non-crystalline In–Ga–Zn oxide with [In]:[Ga]:[Zn] = 3:1:1, O atom (bonded to 3 In and 1 Zn; 3.37 Å from the defect) at an O vacancy (charge +2; the missing O was bonded to 3 In and 1 Zn; nearest metals Zn at 2.1 Å, In at 2.3 Å, In at 2.4 Å, In at 2.6 Å and Ga at 3.8 Å); LAK on r2SCAN geometries (remark: such values missed their lab check; a learned potential made the glass); ¹⁷O quadrupolar coupling constant C_Q: -2.04 MHz